Computed values

compound & case & method & remark & ⟨ICOHP⟩ of F–Ti bonds, added F bound to 2 Ti [eV] & mean F-Ti bond order (ICOBI) for added F bonded to 2 Ti \\
\hline
anatase TiO$_2$(101) after O-to-F exchange of 0.9 O atoms/nm² (2 F per O removed), starting from the clean surface & 1.16 nm² slab cell & r²SCAN+rVV10 & from a provisional projection & -3.22 & 0.39 \\